KBa [#221] / r²SCAN+D4 (remark: doubtful: it includes the strain energy of another functional's geometry) / ΔH_mix from the Im-3m end members K and Ba: 157.6 meV per atom